DFT results

O2Sc in C2/m
functional: DFT-r2SCAN
maximum over directions of the r2SCAN lattice thermal conductivity (LTC) at 300 K: 26.32 W m-1 K-1